Relaxed structures from a DFT study of an O vacancy near the interface of amorphous ZrO2 on amorphous Al2O3

They can include metastable forms and reference structures, such as a clean host or a free molecule. Learned potentials proposed many of the starting structures, and made any amorphous part.

A periodic cell (Al104O315Zr80, charge -1, net moment 1 μB), relaxed in HSE06:
499
Lattice="11 11 0 -11 11 0 0 0 23.5601" pbc="T T T"
Al 3.283 7.121 0.079
O 0.697 15.5 0.148
Al 3.266 18.136 0.098
O 0.701 4.501 0.161
Zr 0.018 6.542 0.187
Zr 0.01 17.547 0.169
Zr 1.085 9.451 0.406
Zr -6.379 13.233 0.426
Zr 4.609 13.232 0.443
Zr 1.094 20.463 0.396
O -1.404 3.083 0.532
O 3.735 5.394 0.542
O 7.14 7.247 0.469
O -3.903 7.254 0.525
O -1.399 14.068 0.515
O -8.725 11.146 0.59
O 2.281 11.134 0.589
O 3.719 16.411 0.56
Zr -2.888 12.771 0.804
Zr 8.104 12.803 0.81
Zr 8.046 8.886 1.045
Zr 4.455 9.967 1.042
O -0.917 8.257 1.077
Zr -2.966 8.914 1.079
Zr -6.536 9.984 1.057
O -0.909 19.272 1.06
O 1.669 7.542 1.256
O 1.644 18.556 1.263
O 4.367 7.738 1.427
O -6.639 7.761 1.439
O -2.42 10.922 1.381
O 8.551 10.949 1.417
O -3.592 4.979 1.618
O -3.599 15.975 1.599
O 0.842 1.945 1.687
O 6.297 9.777 1.708
O 0.848 12.935 1.68
O -4.706 9.809 1.761
Zr 5.317 5.741 1.912
Zr -5.678 5.775 1.911
O 4.332 12.046 2.001
O -6.672 12.053 1.989
O -6.025 14.636 2.008
O 4.977 14.66 2.016
O -0.773 5.839 2.124
O -0.79 16.833 2.098
Zr -0.014 3.809 2.197
Zr -0.017 14.803 2.158
O 0.739 9.782 2.393
O 0.733 20.81 2.383
O -4.068 12.592 2.527
O 6.935 12.63 2.576
O 3.305 9.834 2.695
O -7.708 9.855 2.691
Zr -8.96 11.574 2.784
Zr 2.069 11.575 2.767
O 1.588 4.308 3.115
Zr -0.394 8.025 3.093
O -2.535 8.928 3.128
O 8.488 8.943 3.102
O 1.571 15.309 3.112
Zr -0.351 19.049 3.075
Zr 2.947 7.88 3.216
Zr 7.397 10.784 3.347
Zr 2.978 18.922 3.267
Zr -2.754 5.308 3.435
O 3.905 6.088 3.372
O -4.371 6.672 3.411
O 6.642 6.683 3.36
Zr -2.733 16.328 3.409
O 3.914 17.125 3.383
Zr -3.622 10.781 3.457
O -1.539 14.575 3.544
O -1.532 3.567 3.597
Zr -5.829 13.341 3.586
Zr 5.15 13.396 3.618
O 1.228 7.065 3.894
O 1.265 18.052 3.897
O -7.718 12.539 4.129
O 3.248 12.628 4.093
O -1.931 11.685 4.156
O -4.075 14.891 4.197
O 8.968 11.649 4.3
O 6.948 14.929 4.269
O -1.644 6.92 4.405
O -1.598 17.944 4.37
O -4.953 9.55 4.48
O 6.119 9.618 4.457
O -10.057 11.704 4.48
O 0.981 11.689 4.477
Zr 2.67 4.939 4.643
Zr 2.645 15.978 4.615
O -6.593 14.856 4.717
O 4.402 14.929 4.72
Zr -3.559 7.944 4.893
Zr 7.481 7.944 4.864
O -0.131 8.919 4.99
O -4.479 12.358 5.015
Zr -2.654 13.455 4.977
O -0.056 19.948 4.955
O 3.462 8.335 5.098
O -7.542 8.428 5.139
Zr 8.338 13.472 5.083
O 6.403 12.526 5.166
Zr -0.622 10.802 5.522
Zr 10.375 10.799 5.592
O 1.775 3.372 5.654
O 8.578 9.47 5.748
O -2.545 9.657 5.666
O 1.833 14.386 5.675
O -3.446 16.946 5.655
O -3.511 5.993 5.778
Zr -8.694 12.392 5.981
Zr 2.312 12.375 5.971
Zr -5.133 15.711 5.974
Zr -0.104 7.124 6.109
Zr 4.766 9.416 6.093
Zr 5.799 15.766 6.058
Zr -0.074 18.14 6.074
O 1.613 5.903 6.167
Zr -6.23 9.459 6.186
O 4.122 11.373 6.177
O -0.751 16.115 6.235
O 1.628 16.934 6.181
O -0.992 1.88 6.331
O -0.784 5.16 6.336
O -1.022 12.867 6.256
O -6.871 11.429 6.368
O 4.173 5.856 6.452
O 4.178 16.945 6.491
O 6.464 8.29 6.602
O -3.267 14.45 6.644
O -3.224 3.462 6.745
O -4.504 8.335 6.677
O 1.264 10.848 6.793
O -9.762 10.871 6.798
O -6.06 14.263 7.217
O 4.863 14.25 7.218
Zr 0.765 15.128 7.225
Zr 0.756 4.106 7.269
Zr 5.693 12.382 7.352
O 1.12 8.064 7.464
O 7.717 11.792 7.514
Zr -2.443 16.192 7.494
O 1.118 19.115 7.462
Zr -2.495 5.24 7.558
Zr 2.913 6.871 7.648
Zr -3.197 9.711 7.594
Zr 7.756 9.701 7.58
O -1.093 10.433 7.582
Zr -5.292 12.404 7.59
O -1.484 18.152 7.645
O -1.583 7.301 7.665
O 9.876 10.425 7.672
O -3.24 11.812 7.708
Zr 2.878 17.91 7.726
O 1.702 2.339 7.914
O 3.757 8.722 7.927
O 5.759 10.329 7.854
O 1.532 13.305 7.913
O -4.509 16.304 7.931
O -4.575 5.214 8.041
O -7.227 8.739 7.998
O -5.185 10.341 7.976
Zr -1.555 1.592 8.331
Zr -1.421 12.572 8.253
O -0.977 14.696 8.382
O -0.937 3.72 8.467
Zr 0.731 9.842 8.464
Zr 0.711 20.902 8.485
O 1.583 5.463 8.559
O 1.578 16.434 8.554
O 3.878 11.948 8.693
O -6.926 12.023 9.012
Zr -5.838 15.293 9.03
Zr 5.127 15.121 9.117
O 6.098 13.259 9.207
O 8.065 8.822 9.343
O -4.794 13.469 9.271
O 4.109 6.082 9.438
O 0.047 0.893 9.512
O -2.628 9.255 9.49
Zr 4.289 10.068 9.463
O -0.004 11.668 9.523
O -2.367 16.512 9.549
O 4.106 17.009 9.488
O -2.394 5.602 9.567
Zr -6.689 10.044 9.598
Zr 2.337 12.785 9.733
O 3.313 3.619 9.773
O 2.199 10.353 9.831
O -8.819 10.463 9.818
Zr -8.809 12.786 9.837
O 3.22 14.619 9.842
Zr -1.528 7.44 9.943
Zr -1.506 18.364 9.859
O 0.031 19.722 10.038
O -2.216 2.3 10.111
O 0.088 8.69 10.074
O -1.992 13.153 10.126
O -5.241 8.53 10.207
O 2.278 18.405 10.273
Zr 2.255 5.282 10.478
O 2.34 7.402 10.471
O 6.028 10.724 10.478
Zr 2.108 16.354 10.511
O 0.826 14.713 10.611
Zr -1.345 15.021 10.608
O 0.915 3.726 10.666
Zr -1.401 4.087 10.659
O -5.18 10.988 10.765
O -0.403 6.085 11.14
Zr -6.524 7.258 11.094
Zr 5.995 12.687 11.145
Zr -5.5 12.939 11.097
O 5.736 14.889 11.057
O -5.361 15.118 11.07
O -0.284 17.021 11.059
Zr 4.45 7.3 11.22
Zr -3.718 9.631 11.194
Zr 7.708 9.774 11.171
O 3.977 12.399 11.345
O 3.883 9.166 11.381
Zr 10.062 11.827 11.445
O -7.376 9.105 11.459
Zr -0.771 11.836 11.463
O -7.391 12.621 11.496
O -2.581 7.852 11.593
Zr 1.624 8.982 11.571
O -2.358 18.886 11.604
Zr 1.515 19.959 11.578
O 1.44 12.446 11.664
O 1.214 1.428 11.791
O -2.716 11.307 11.914
O 7.927 11.705 12.022
O 6.281 6.672 12.14
O -2.686 15.458 12.121
O -0.869 2.792 12.215
O -2.75 4.523 12.208
O 3.279 5.818 12.227
O -4.859 6.497 12.198
Al -4.389 15.915 12.232
O 3.258 16.929 12.213
Al -4.494 4.738 12.345
O 0.012 10.12 12.305
O -0.731 13.687 12.271
Al 0.97 14.144 12.324
O -0.127 21.105 12.322
Al 0.841 3.176 12.384
Al 2.894 12.213 12.796
Al -0.193 17.253 12.835
Al -0.201 6.308 12.897
Al -8.345 12.221 12.948
O -4.559 13.056 12.885
O 1.138 18.458 12.996
Al -3.48 7.328 13.1
O 1.178 7.465 13.054
O -4.068 9.085 13.143
O 6.386 13.342 13.081
Al -3.325 18.448 13.094
O 7.258 9.223 13.185
O 0.762 15.766 13.165
O 0.645 4.787 13.264
O 2.189 10.469 13.35
O -8.941 10.459 13.407
Al -2.899 12.309 13.486
O 2.302 13.869 13.498
O 2.17 2.899 13.568
Al 8.062 12.518 13.615
O -1.883 6.388 13.731
O -1.831 17.298 13.667
Al 2.773 6.58 13.81
O 4.286 11.667 13.849
Al 2.756 17.597 13.815
O -6.818 11.658 13.851
O -1.178 11.723 13.852
O 9.758 11.803 13.854
O 3.632 8.187 14.043
O -4.346 15.663 13.985
O -4.356 4.733 14.126
Al 0.36 10.686 14.057
Al -2.563 15.558 14.112
Al 0.254 21.704 14.05
Al -2.574 4.653 14.159
O -7.472 8.202 14.161
Al -7.464 10.022 14.435
Al 3.635 10.027 14.409
Al -5.394 12.51 14.378
O -2.363 13.81 14.402
O -2.32 2.935 14.521
Al 5.585 12.623 14.474
O 4.427 5.896 14.645
O -3.987 11.438 14.678
O 4.372 16.904 14.695
Al -4.152 9.658 14.826
Al 6.911 9.795 14.814
O 7.007 11.579 14.787
Al 1.537 15.061 14.803
Al 1.516 4.08 14.858
O 6.835 7.345 14.855
O -4.237 7.383 14.925
Al -0.789 13.115 15.048
O 0.825 1.198 15.088
Al -0.777 2.155 15.121
Al 4.974 7.565 15.143
O 0.858 12.199 15.061
Al -6.107 7.577 15.207
O 1.932 16.816 15.237
O 1.987 5.816 15.263
Al -5.555 15.636 15.257
O -5.835 9.515 15.432
O 5.23 9.51 15.362
O -0.15 9.651 15.396
O -0.18 14.835 15.434
Al 5.407 15.681 15.355
O -0.231 20.672 15.406
O -5.75 13.846 15.501
O -0.153 3.843 15.557
O 5.179 13.899 15.629
O -2.755 9.191 15.814
O 8.198 9.229 15.89
O 3.066 10.767 15.939
O -2.57 16.186 15.948
O -2.566 5.269 16.011
O -7.994 10.758 15.966
Al -2.783 7.323 16.087
Al -2.809 18.365 16.087
O 2.39 3.168 16.178
Al -8.834 12.317 16.233
Al 2.192 12.323 16.2
O 2.362 14.177 16.155
O -1.005 7.105 16.409
O -1.044 18.099 16.378
Al -1.667 10.43 16.522
O -1.382 12.232 16.476
O 9.615 12.252 16.52
Al -0.765 5.207 16.643
Al 9.314 10.454 16.571
Al -0.783 16.177 16.582
Al 0.071 8.475 16.689
Al 0.029 19.477 16.683
O 4.366 7.411 16.805
O -6.67 7.409 16.874
Al 2.234 6.237 17
O -5.151 15.878 17.034
Al 2.204 17.236 16.977
O 5.849 15.944 17.102
Al -6.662 10.302 17.155
Al 4.337 10.32 17.183
O 1.636 7.918 17.345
O -5.763 11.773 17.346
Al -5.517 13.439 17.276
O 1.597 18.914 17.335
O 5.256 11.772 17.425
Al 5.483 13.444 17.365
Al -3.37 4.702 17.538
O -3.769 13.844 17.515
Al -3.364 15.646 17.483
O 0.674 16.494 17.528
O 0.703 5.512 17.571
O 7.226 13.887 17.564
O -3.632 7.179 17.691
Al -2.507 12.655 17.731
O -3.65 18.163 17.664
O -0.64 9.723 17.808
O -2.98 10.974 17.804
O 8.017 11.015 17.846
Al 8.491 12.693 17.77
O -0.655 20.719 17.827
O -8.57 12.526 17.944
O 2.46 12.534 17.916
Al 2.505 14.376 17.949
Al 2.516 3.368 17.968
Al -5.374 7.65 18.011
Al 5.618 7.647 17.985
O 3.16 16.18 18.04
O -1.437 4.389 18.139
O 3.181 5.179 18.063
O -1.443 15.352 18.09
O -5.441 9.382 18.192
O 5.55 9.376 18.187
O -8.022 10.056 18.402
O 2.968 10.07 18.396
Al 4.891 4.982 18.608
O -6.616 14.164 18.562
O 4.368 14.187 18.602
Al 4.859 16.013 18.641
Al 2.125 8.656 18.886
Al -4.081 10.222 18.909
Al 6.902 10.235 18.914
Al 2.12 19.646 18.875
O 1.139 14.542 19.127
O 1.145 3.542 19.153
Al 0.129 5.045 19.245
Al 0.111 16.042 19.211
O -3.409 16.105 19.225
O -1.893 2.077 19.344
O -3.402 5.134 19.281
O 5.296 6.589 19.333
O -1.902 13.045 19.309
O -5.714 6.608 19.37
Al -0.325 10.38 19.425
Al -8.341 11.491 19.448
Al 2.654 11.508 19.44
Al -3.006 17.938 19.441
Al -0.325 21.374 19.44
Al -2.994 6.961 19.477
O -1.268 6.845 19.697
O -3.333 8.838 19.719
O 7.665 8.836 19.695
O 0.832 11.638 19.742
O -1.274 17.812 19.652
Al -2.214 3.851 19.8
O 0.663 8.982 19.843
O -10.161 11.62 19.775
Al -2.217 14.822 19.758
O 0.653 19.966 19.836
O 1.117 6.234 20.185
O 3.028 7.918 20.177
O 1.109 17.218 20.166
O 3.012 18.916 20.184
O -4.328 11.412 20.27
O 6.669 11.423 20.284
Al 0.981 2.301 20.406
Al 0.966 13.314 20.391
O -5.689 15.435 20.431
O -8.267 12.994 20.46
O 2.719 13.002 20.459
O 5.301 15.451 20.459
Al 0.007 7.548 20.626
O -1.569 10.784 20.578
O 9.422 10.797 20.576
Al -7.047 14.214 20.572
Al 3.94 14.221 20.583
Al -0.011 18.527 20.599
Al -2.769 12.271 20.705
Al 8.226 12.288 20.72
O -0.772 15.202 20.73
O -0.768 4.233 20.767
O -7.285 10.625 20.767
O 3.715 10.632 20.759
Al 2.683 6.301 21.018
O -3.205 14.03 21.031
Al 2.666 17.308 21.025
O 7.787 14.045 21.058
O -3.759 17.951 21.148
Al -5.308 6.089 21.187
Al 5.697 6.074 21.16
O -3.761 6.96 21.187
O 2.961 4.516 21.352
Al -3.777 8.692 21.422
Al 7.225 8.683 21.4
Al -7.068 8.873 21.397
Al 3.939 8.878 21.391
Al -5.759 11.274 21.443
Al 5.236 11.284 21.447
O 2.947 15.523 21.359
O -5.964 13.221 21.591
O 5.027 13.229 21.6
O -5.365 9.361 21.694
O 5.639 9.361 21.683
Al -4.65 14.452 21.839
O 4.304 6.941 21.932
O -6.708 6.952 21.948
Al 6.334 14.469 21.854
O 0.428 2.404 22.115
O 0.427 13.4 22.105
O 0.055 8.05 22.332
Al -1.512 10.628 22.334
Al 9.488 10.637 22.325
O 0.02 19.027 22.302
O -2.576 12.012 22.476
O 8.431 12.024 22.493
Al -0.678 3.847 22.576
O -4.642 5.074 22.604
O -2.626 9.288 22.609
O 8.368 9.302 22.592
Al -0.684 14.837 22.555
O -4.632 16.063 22.573
O 1.932 6.333 22.669
O 1.923 17.344 22.674
O -1.61 16.473 22.947
O -1.613 5.494 22.977
Al 2.467 4.536 23.121
O -7.908 8.928 23.062
O 3.104 8.92 23.056
O 0.026 10.938 23.087
Al 2.465 15.542 23.129
O 0.018 21.934 23.087
O -5.945 11.342 23.223
O 5.045 11.344 23.225
O 2.745 2.767 23.45
Al 1.246 1.54 23.518
Al -3.284 5.703 23.548
Al 1.236 12.524 23.508
O -4.447 13.691 23.495
O 6.54 13.696 23.51
O 2.742 13.769 23.455
Al -3.277 16.674 23.529

A periodic cell (Al104O315Zr80, charge -2), relaxed in HSE06:
499
Lattice="11 11 0 -11 11 0 0 0 23.5601" pbc="T T T"
Al 3.283 7.126 0.076
Al 3.266 18.135 0.111
O 0.704 4.509 0.153
Zr 0.016 6.554 0.177
O 0.711 15.501 0.177
Zr 0.014 17.547 0.186
Zr 1.089 9.469 0.438
Zr -6.379 13.224 0.423
Zr 1.099 20.466 0.396
O -1.399 3.086 0.529
O 3.737 5.398 0.536
O -3.891 7.263 0.514
O 7.149 7.252 0.462
Zr 4.617 13.235 0.458
O -1.387 14.062 0.532
O -8.72 11.147 0.583
O 2.286 11.141 0.613
O 3.717 16.412 0.572
Zr -2.882 12.773 0.813
Zr 8.108 12.803 0.809
O -0.909 8.264 1.078
Zr -2.959 8.918 1.078
Zr 8.039 8.897 1.055
Zr -6.53 9.979 1.069
Zr 4.446 9.97 1.055
O -0.916 19.271 1.062
O 1.669 7.543 1.249
O 1.647 18.562 1.261
O 4.369 7.74 1.425
O -2.41 10.923 1.374
O 8.558 10.954 1.413
O -6.635 7.752 1.456
O -3.597 4.987 1.611
O -3.596 15.973 1.597
O 0.848 1.946 1.683
O 6.293 9.791 1.716
O 0.876 12.955 1.711
O -4.699 9.807 1.764
Zr 5.319 5.736 1.911
Zr -5.69 5.77 1.944
O -6.667 12.043 1.986
O 4.314 12.062 2.029
O -6.027 14.626 2
O 4.982 14.665 2.018
O -0.783 5.835 2.116
O -0.775 16.833 2.106
Zr 0.002 3.813 2.19
Zr -0.002 14.812 2.203
O 0.736 9.781 2.415
O 0.721 20.829 2.373
O -4.064 12.583 2.534
O 6.919 12.629 2.545
O -7.72 9.85 2.689
O 3.3 9.834 2.703
Zr -8.96 11.574 2.79
Zr 2.095 11.605 2.834
O 1.598 4.306 3.113
Zr -0.387 8.036 3.101
O -2.53 8.92 3.127
O 8.497 8.964 3.108
Zr -0.362 19.08 3.079
Zr 2.948 7.867 3.207
O 6.652 6.696 3.341
O 1.525 15.271 3.28
Zr 2.974 18.92 3.296
Zr -2.727 5.317 3.406
O 3.911 6.067 3.361
O -4.372 6.654 3.441
Zr 7.393 10.801 3.368
Zr -2.745 16.331 3.418
O 3.888 17.115 3.402
Zr -3.605 10.774 3.47
O -1.55 14.574 3.541
O -1.508 3.571 3.587
Zr -5.821 13.332 3.582
Zr 5.157 13.392 3.624
O 1.225 7.054 3.89
O 1.245 18.101 3.901
O -1.919 11.685 4.14
O -7.696 12.514 4.135
O 3.268 12.669 4.164
O -4.087 14.893 4.176
O 8.985 11.664 4.294
O 7.002 14.95 4.286
O -1.64 6.916 4.405
O -1.6 17.957 4.372
O -4.943 9.546 4.484
O 6.15 9.583 4.455
O -10.045 11.703 4.486
O 1.015 11.694 4.509
Zr 2.68 4.931 4.653
O -6.593 14.835 4.718
O 4.465 14.96 4.699
Zr 2.697 15.955 4.714
Zr -3.544 7.955 4.914
Zr 7.493 7.957 4.867
O -0.124 8.915 4.996
O -4.474 12.35 5.031
Zr -2.652 13.449 4.984
O -0.067 19.971 4.962
O 3.477 8.292 5.064
O 6.447 12.511 5.112
Zr 8.369 13.494 5.088
O -7.521 8.435 5.153
Zr -0.574 10.822 5.507
O 1.785 3.35 5.647
Zr 10.373 10.819 5.604
O -3.468 16.953 5.642
O -2.526 9.67 5.655
O -3.498 6.033 5.835
O 8.58 9.484 5.772
O 2.012 14.383 5.923
O 4.245 11.272 6.016
Zr -8.666 12.381 5.994
Zr -5.134 15.693 5.966
Zr -0.099 7.103 6.102
Zr 4.77 9.335 6.115
Zr 2.447 12.344 6.146
Zr 5.826 15.81 6.055
Zr -0.09 18.161 6.068
O 1.607 5.874 6.168
Zr -6.205 9.466 6.209
O -1.046 12.889 6.216
O -0.788 16.123 6.207
O 1.6 16.963 6.185
O -0.97 1.89 6.345
O -0.788 5.143 6.338
O 4.161 5.833 6.444
O -6.846 11.428 6.399
O 4.137 16.922 6.492
O 6.494 8.285 6.631
O -3.334 14.469 6.621
O -4.478 8.371 6.696
O -3.167 3.466 6.759
O 1.315 10.821 6.796
O -9.76 10.874 6.803
O 4.976 14.257 7.128
O -6.068 14.242 7.226
Zr 0.679 15.172 7.236
Zr 0.749 4.073 7.258
Zr 5.64 12.333 7.259
O 1.128 8.022 7.455
O 7.679 11.801 7.475
Zr -2.489 16.208 7.515
O 1.106 19.145 7.464
Zr -2.493 5.248 7.573
Zr 7.741 9.717 7.603
Zr -3.143 9.774 7.594
O -1.02 10.439 7.569
Zr -5.198 12.42 7.578
Zr 2.905 6.834 7.671
O -1.554 7.288 7.676
O 9.86 10.45 7.685
O -3.156 11.844 7.699
Zr 2.841 17.928 7.746
O -1.48 18.137 7.657
O 1.733 2.326 7.918
O 3.737 8.679 7.862
O 5.713 10.325 7.917
O -4.537 16.311 7.935
O -7.208 8.736 8.006
O -5.147 10.374 8
O 0.987 13.282 8.023
O -4.585 5.192 8.062
O 3.443 12.303 8.115
Zr -1.61 1.609 8.337
Zr -1.209 12.582 8.257
O -1.099 14.784 8.383
O -0.926 3.71 8.491
Zr 0.808 9.788 8.47
Zr 0.691 20.932 8.493
O 1.579 5.41 8.558
O 1.484 16.477 8.563
Zr -5.847 15.26 9.024
O -6.883 12.048 9.069
Zr 5.079 15.061 9.069
O 5.895 13.12 9.178
O -4.747 13.471 9.278
O 4.12 6.036 9.438
O 8.077 8.804 9.351
O 0.022 0.93 9.516
O -2.612 9.261 9.487
O 4.075 16.968 9.464
O -2.399 5.607 9.575
Zr 4.365 9.797 9.579
Zr -6.681 10.061 9.601
O 0.05 11.54 9.593
Zr 2.212 12.757 9.63
O -2.421 16.543 9.589
O 3.141 14.606 9.742
O 3.307 3.613 9.805
O 2.294 10.337 9.795
O -8.821 10.483 9.811
Zr -1.52 7.445 9.933
Zr -8.805 12.799 9.854
Zr -1.501 18.353 9.86
O 0.038 19.729 10.042
O -2.322 2.336 10.089
O 0.098 8.673 10.07
O -1.884 13.113 10.105
O -5.24 8.524 10.202
O 2.284 18.399 10.236
O 2.337 7.403 10.344
Zr 2.235 5.297 10.483
O 6.017 10.649 10.538
Zr 2.091 16.335 10.492
Zr -1.415 4.082 10.646
O 0.801 14.699 10.609
Zr -1.364 15.018 10.606
O 0.907 3.73 10.684
O -5.193 10.97 10.81
O 5.741 14.855 10.997
O -0.404 6.08 11.138
Zr -6.527 7.24 11.053
Zr 4.521 7.277 11.141
Zr 5.956 12.632 11.118
Zr -5.524 12.925 11.079
O -5.376 15.109 11.076
O -0.284 17.002 11.056
Zr -3.712 9.623 11.187
Zr 7.724 9.745 11.182
O 3.941 12.366 11.238
O -7.385 9.09 11.443
Zr 10.057 11.814 11.434
Zr -0.761 11.812 11.489
O -7.407 12.617 11.521
O -2.594 7.84 11.582
Zr 1.63 8.934 11.586
O 3.782 9.074 11.585
O -2.321 18.883 11.626
Zr 1.515 19.952 11.567
O 1.421 12.432 11.662
O 1.198 1.425 11.806
O -2.723 11.303 11.914
O 7.944 11.673 12.029
O 6.321 6.661 12.112
O -2.691 15.426 12.126
O -0.896 2.771 12.188
O -2.758 4.524 12.207
O 3.219 5.901 12.223
O -4.878 6.463 12.175
Al -4.387 15.898 12.226
O 3.243 16.93 12.193
Al -4.507 4.695 12.316
O 0.018 10.091 12.319
O -0.738 13.682 12.295
Al 0.965 14.124 12.319
O -0.14 21.104 12.318
Al 0.813 3.172 12.39
Al 2.89 12.188 12.738
Al -0.194 17.239 12.829
Al -0.227 6.299 12.895
O -4.577 13.047 12.875
O 1.152 7.457 13.049
Al -8.364 12.223 12.965
O 6.386 13.346 13.044
O 1.13 18.452 12.979
Al -3.503 7.307 13.078
O -4.08 9.068 13.135
Al -3.314 18.432 13.101
O 7.265 9.204 13.197
O 0.773 15.758 13.158
O 0.587 4.77 13.285
O -8.951 10.449 13.407
O 2.17 10.492 13.38
Al -2.911 12.3 13.479
O 2.312 13.853 13.483
O 2.152 2.91 13.569
Al 8.068 12.518 13.6
O -1.908 6.391 13.731
O -1.828 17.274 13.668
Al 2.764 6.604 13.829
O 4.315 11.643 13.762
Al 2.747 17.591 13.8
O -6.841 11.663 13.876
O -1.186 11.708 13.855
O 9.759 11.803 13.865
O -4.347 15.665 13.983
Al 0.247 21.7 14.048
Al -2.592 4.649 14.145
O -4.376 4.714 14.11
Al 0.366 10.681 14.064
Al -2.566 15.541 14.118
O -7.484 8.194 14.161
O 3.555 8.2 14.183
Al -7.476 10.014 14.438
Al 3.628 10.034 14.401
Al -5.404 12.51 14.371
Al 5.58 12.619 14.431
O -2.381 13.794 14.411
O -2.319 2.935 14.513
O 4.428 5.904 14.639
O -4.002 11.428 14.67
O 4.357 16.89 14.689
Al -4.162 9.647 14.815
Al 6.911 9.798 14.814
O 7.001 11.585 14.772
Al 1.53 15.06 14.789
Al 1.504 4.076 14.864
O 6.829 7.336 14.866
O -4.254 7.371 14.918
Al -0.799 13.108 15.044
O 0.828 1.192 15.087
Al -0.78 2.149 15.127
O 0.843 12.206 15.075
Al -6.118 7.565 15.199
Al 4.956 7.571 15.173
O 1.919 16.821 15.229
O 1.98 5.807 15.266
Al -5.556 15.642 15.255
Al 5.392 15.663 15.343
O -5.844 9.508 15.428
O 5.237 9.518 15.377
O -0.151 9.65 15.406
O -0.19 14.836 15.425
O -0.236 20.667 15.407
O -5.749 13.85 15.498
O -0.154 3.826 15.581
O 5.171 13.87 15.618
O -2.763 9.183 15.804
O 8.193 9.231 15.896
O 3.117 10.836 15.925
O -2.573 5.263 16.002
O -8.009 10.74 15.975
O -2.573 16.174 15.955
Al -2.788 7.314 16.068
Al -2.819 18.369 16.096
O 2.391 3.16 16.179
Al -8.834 12.309 16.235
Al 2.19 12.348 16.192
O 2.36 14.196 16.15
O -1.01 7.099 16.404
O -1.054 18.097 16.381
Al -1.673 10.424 16.516
O -1.392 12.226 16.475
O 9.615 12.247 16.525
Al -0.769 5.202 16.643
Al 9.312 10.452 16.576
Al -0.788 16.171 16.582
Al 0.064 8.469 16.695
Al 0.025 19.473 16.684
O 4.365 7.388 16.834
O -6.675 7.401 16.869
Al 2.233 6.236 17.001
O -5.154 15.874 17.037
Al 2.199 17.236 16.969
O 5.84 15.929 17.09
Al -6.666 10.297 17.153
Al 4.35 10.336 17.182
O 1.633 7.917 17.346
O -5.776 11.773 17.342
Al -5.521 13.439 17.272
O 1.593 18.912 17.337
Al 5.485 13.439 17.363
Al -3.376 4.701 17.529
O 5.283 11.767 17.497
O -3.773 13.839 17.522
Al -3.368 15.641 17.49
O 0.671 16.492 17.527
O 0.699 5.513 17.571
O 7.228 13.886 17.557
O -3.635 7.171 17.679
Al -2.513 12.648 17.732
O -3.652 18.16 17.675
O -0.653 9.718 17.812
O -2.989 10.969 17.799
Al 8.49 12.691 17.771
O -0.654 20.715 17.829
O 8.02 11.012 17.851
O -8.573 12.52 17.947
O 2.456 12.547 17.911
Al 2.501 14.386 17.948
Al 2.514 3.362 17.969
Al -5.375 7.646 18.001
Al 5.618 7.643 18.004
O 3.155 16.185 18.039
O -1.441 4.388 18.138
O 3.175 5.172 18.066
O -1.439 15.349 18.098
O -5.443 9.377 18.188
O 5.542 9.37 18.192
O -8.021 10.049 18.408
O 2.962 10.079 18.378
Al 4.885 4.979 18.61
O -6.618 14.16 18.563
O 4.365 14.191 18.595
Al 4.855 16.012 18.635
Al 2.129 8.661 18.881
Al -4.084 10.216 18.909
Al 6.885 10.247 18.913
Al 2.118 19.64 18.878
O 1.141 14.545 19.134
O 1.141 3.538 19.152
Al 0.127 5.046 19.244
Al 0.11 16.041 19.214
O -3.405 16.103 19.231
O -1.892 2.077 19.344
O -3.407 5.133 19.273
O 5.294 6.58 19.345
O -1.903 13.038 19.309
O -5.714 6.607 19.361
Al -0.324 10.382 19.425
Al 2.654 11.515 19.431
Al -3.005 17.94 19.448
Al -0.326 21.37 19.444
Al -2.994 6.959 19.467
Al -8.341 11.486 19.452
O -1.267 6.842 19.684
O -3.329 8.834 19.712
O 7.653 8.842 19.696
O 0.832 11.644 19.741
O -1.274 17.812 19.663
Al -2.216 3.851 19.796
O 0.666 8.984 19.837
O -10.161 11.616 19.778
Al -2.214 14.816 19.763
O 0.652 19.962 19.839
O 1.119 6.235 20.179
O 3.032 7.925 20.174
O 1.108 17.215 20.171
O 3.01 18.913 20.188
O -4.327 11.406 20.27
O 6.669 11.423 20.294
Al 0.98 2.298 20.405
Al 0.968 13.318 20.402
O -5.687 15.428 20.436
O -8.268 12.992 20.46
O 2.721 13.003 20.457
O 5.297 15.452 20.452
Al 0.006 7.548 20.616
O -1.564 10.783 20.584
O 9.422 10.795 20.579
Al -7.047 14.211 20.574
Al 3.94 14.222 20.582
Al -0.009 18.525 20.61
Al -2.767 12.267 20.707
Al 8.227 12.287 20.721
O -0.768 15.188 20.741
O -0.772 4.236 20.764
O -7.286 10.621 20.77
O 3.716 10.634 20.752
Al 2.685 6.306 21.014
O -3.211 14.023 21.026
Al 2.666 17.305 21.031
O 7.783 14.045 21.051
Al -5.307 6.088 21.18
Al 5.699 6.07 21.164
O -3.758 6.959 21.178
O -3.76 17.955 21.151
O 2.961 4.518 21.347
Al -3.77 8.689 21.419
Al 7.222 8.689 21.404
Al -7.064 8.867 21.401
Al 3.937 8.884 21.393
Al -5.757 11.267 21.445
O 2.947 15.52 21.364
Al 5.232 11.289 21.454
O -5.965 13.215 21.593
O 5.026 13.23 21.598
O -5.361 9.355 21.682
O 5.636 9.367 21.69
Al -4.649 14.448 21.842
O -6.706 6.948 21.947
O 4.305 6.944 21.93
Al 6.334 14.467 21.852
O 0.429 2.407 22.113
O 0.445 13.403 22.123
O 0.038 8.044 22.319
Al -1.506 10.631 22.342
Al 9.487 10.639 22.329
O 0.026 19.028 22.31
O -2.566 12.019 22.478
O 8.435 12.029 22.491
Al -0.678 3.852 22.576
O -4.64 5.075 22.592
O -2.625 9.294 22.605
O 8.364 9.308 22.596
Al -0.672 14.833 22.577
O -4.624 16.061 22.573
O 1.934 6.34 22.662
O 1.925 17.342 22.679
O -1.615 5.494 22.973
O -1.601 16.467 22.954
Al 2.469 4.54 23.117
O -7.896 8.924 23.068
O 3.106 8.927 23.058
O 0.031 10.942 23.1
Al 2.47 15.543 23.135
O 0.023 21.937 23.082
O -5.941 11.33 23.223
O 5.036 11.349 23.235
O 2.747 2.77 23.445
Al 1.247 1.539 23.515
Al -3.288 5.707 23.541
Al 1.251 12.533 23.538
O -4.445 13.685 23.496
O 6.542 13.697 23.504
O 2.755 13.774 23.465
Al -3.27 16.676 23.532
